Calculated properties

crystal, case, theory, remark, quadrupole coupling C_Q of ¹⁷O [MHz]
a-In-Zn-O (cation ratio In:Zn = 2:1), "O atom (bonded to 3 In and 1 Zn at 1.98 to 2.59 Å), quenched, defect-free, sample ID 4", LAK on r2SCAN geometries, such values missed their lab check; a learned potential made the glass, -2.03